Simulation summary

We ran RPBE on rescaled r²SCAN geometries on B trapped at a vacancy of N in TiAlN2 [I41/amd] (remark: not checked against measurements) and found that its log₁₀(N_vac/N_host) for a trapped B fraction of 0.5 at T = 100 °C is -69.8, its log₁₀(N_vac/N_host) for a trapped B fraction of 0.5 at T = 400 °C is -38.6 and its log₁₀(N_vac/N_host) for a trapped B fraction of 0.5 at T = 800 °C is -24.1.
When an Ir_Ti center in Si2Ti [No. 63] (chemical potentials bounded by the elemental phases or spontaneous vacancy formation, competing compounds not considered) is calculated with optB86b-vdW on r²SCAN geometries (remark: not checked against measurements), the Ir impurity formation energy in the Ti-rich limit, referenced to bulk Ir is 2.41 eV and the Ir impurity formation energy in the Si-rich limit, referenced to bulk Ir is 0.71 eV.
When substitutional Cl at the O site in amorphous Ga2O3 (at the position of a host O atom formerly bound to Ga (1.90 Å), Ga (1.90 Å) and Ga (1.98 Å)) is calculated with DD-PBE0 (remark: a learned potential made the glass; not checked against measurements; one site in one model), the reaction energy ΔE for V_O (charge 0) + ½Cl2 → filled site (charge +1) with EF at the conduction band minimum (negative if favourable) is -0.44 eV.
When zinc on the Al sublattice at the Σ3 (111)[1-10] symmetric tilt grain boundary in RuAl with the CsCl structure (with 3.24 solute atoms per square nanometre) is calculated with PBEsol + Landauer transport (remark: the same calculation in r2SCAN missed its lab check on pure metals' clean boundaries; may not be converged), the additional specific resistance due to the solute is -0.1 fΩ m², the specific resistance is 1.40 fΩ m², the R̄ is 66.0 % and the Landauer conductance per unit cross-sectional area is 0.4711 ×10¹⁵ S/m².
When the reaction Ti* + 4 iPrOH(g) → Ti vacancy holding 4 H + Ti(OiPr)4(g) at a top Ti atom (originally bonded to 5 O) on bare rutile-phase TiO2(110) slab (1.15 nm² supercell) is calculated with HSE06-D3(BJ)//r²SCAN+rVV10 (remark: r2SCAN+rVV10 missed its lab check on which materials etch; sensitive to the slab's thickness), the overall reaction energy per atom removed is -0.81 eV.
We ran HSE06 on r²SCAN geometries on an O atom (neighbours Ga at 1.83 Å (which has 5 O), Ga at 1.88 Å (5 O), Ga at 1.99 Å (6 O); 2.65 Å from the defect) at interstitial H (charge -1; as H on metal; nearest metals Ga at 1.5 Å, In at 2.3 Å, Ga at 3.2 Å, In at 3.3 Å and Ga at 3.3 Å) in amorphous ternary oxide containing indium and gallium in a mole ratio of 1 to 1 (remark: such values missed their lab check; a learned potential made the glass; usually not the lowest form at this charge) and found that its ¹⁷O NMR quadrupolar coupling parameter C_Q is 4.53 MHz and its asymmetry parameter η of the electric field gradient tensor is 0.67.
When an In atom (neighbours O at 2.09, 2.17, 2.19, 2.34, 2.36 and 2.40 Å; nearest metal Ga at 3.00 Å; 5.04 Å from the defect) at an O vacancy holding one H (charge 0; as H on metal; the missing O was bonded to 2 In and 1 Zn; nearest metals In at 2.1 Å, Zn at 2.2 Å, In at 2.4 Å, Ga at 3.1 Å and Ga at 3.8 Å) in low-density amorphous InGaZnO4 (4.75 g/cm³) is calculated with HSE06 on r²SCAN geometries (remark: not checked against measurements; a learned potential made the glass; it may ionize in a larger cell; this method's Ga and In couplings were 30 to 70% too small in two measured radicals; the isotropic part lacks core polarization; this form is never the stable one in HSE06), the isotropic hyperfine parameter a for In-115 is 340 MHz, the ¹¹⁵In hyperfine interaction along the principal axis of weakest coupling is 333 MHz, the ¹¹⁵In hyperfine coupling tensor principal component (intermediate in magnitude) is 334 MHz and the largest-magnitude principal value of the ¹¹⁵In hyperfine tensor is 354 MHz.
We ran r²SCAN+rVV10 on the reaction O-H* + O-Zr(NMe2)3* → (O)2Zr(NMe2)2* + HNMe2 (later ligand exchange; following O-H* + Zr(NMe2)4 → O-Zr(NMe2)3* + HNMe2; the grafted Zr is bonded to two O of the surface) on hydroxylated m-HfO2(-111), OH_t = 2.3 nm⁻² and OH_br = 2.3 nm⁻² (t = terminal, br = bridging) (1.31 nm² supercell) (remark: other bonds change too) and found that its zero-point energy correction to the reaction energy to the separated products is 0.00 eV.
When the reaction Zr-O + NH3 → Zr-NH2 + H-O of one molecule with one Zr-O bond in amorphous Zr2Al2O7 (at one 2.17 Å bond picked as typical, with the attacked Zr bonded to 7 O, and the leaving O to 1 Al and 2 Zr at angles of 97° and 107° to the bond, at the transition state) is calculated with r²SCAN+rVV10 (remark: a learned potential made the glass; other bonds change too; the attacked bond doesn't fully break), the Bader effective charge of the Zr being attacked is 2.67 e, the q_Bader(leaving O) is -1.40 e, the Bader effective charge of the N atom originating from the molecule is -1.41 e and the q_Bader(transferred H) is 0.59 e.
We ran PBEsol on r²SCAN geometries on vacancy-assisted Na migration in RuTi [No. 221] (on the Ru sublattice, in a pair with one Ru vacancy) (remark: not checked against measurements; an upper bound; activation energies built on it missed their lab check) and found that its migration barrier in all three dimensions is 3.99 eV and its highest transition-state energy among the impurity hops, referenced to the ground-state impurity–vacancy complex is 1.64 eV.
We ran ωB97M-V//r²SCAN+rVV10 on the ligand transfer F* + Ga(NMe2)3 → NMe2* + GaF(NMe2)2, which hands NMe2 to a top Si atom (originally bonded to 3 O and 1 F) on amorphous SiO2 with 4.1 F/nm² (1.45 nm² supercell) (remark: not checked against measurements; one patch of a glass that a learned potential made; other bonds change too; the surface is metastable, as it has a lower form) and found that its energy of reaction between the separated reactants and the separated products is -0.03 eV, its reaction energy from the separated reactants to the adsorbed products, before desorption is -1.05 eV and its energy change on desorption of the gaseous product is 1.02 eV.
We ran DFT-HSE06 on the B_Ga–Zn_Ga complex in wurtzite GaN (charge 0, spin 1/2, about C1 symmetry, nucleus: B with 3 N at 1.49 to 1.55 Å, part of the defect, 2.78 Å from the atom with the most spin) (remark: in a test radical the isotropic part was over 25% off the all-electron value) and found that its isotropic ¹¹B hyperfine coupling constant is -0.87 MHz and its axial part b of the boron-11 hyperfine tensor (where A∥ = a + 2b) is 0.64 MHz.